DFT results

1. zinc-blende GaAs [F-43m], Sr on Ga's site, charge -1, Sr relaxed off the site: PBEsol (remark: from a small supercell, whose images affect the defect strongly; rough, as an atom is too loosely held to be harmonic) k_stretch(Sr–As) for the 3 nearest As neighbouring Sr or its starting site 4.7 eV/Å², stretching constant k(Sr–As) for the 4th nearest As among atoms neighboring Sr or its starting site 4.8 eV/Å²